DFT results

[self-consistent phonons (a learned potential corrected by r2SCAN, on DFT's structure as the potential relaxed it when warm)] BiGaO3 (R3c), temperature: 300: lowest static phonon frequency in the supercell at room temperature (SCPH, r2SCAN-corrected potential) = 34 cm^-1, static frequency of the softest cell-doubling mode at room temperature (SCPH, r2SCAN-corrected potential) = 49 cm^-1, static SCPH frequency of the lowest zone-center optical mode at room temperature using an r2SCAN-corrected MLIP = 77 cm^-1, lowest optical phonon frequency at q = 0 in the static limit, if the mode is polar, at room temperature from SCPH with a machine-learned potential corrected to r2SCAN = 77 cm^-1, degree of anharmonicity at room temperature with zero-point vibrations included (SCPH, ML potential corrected to r2SCAN) = 0.27, SCPH volume V at room temperature with an interatomic potential corrected to the r2SCAN level = 12.27 Å3/atom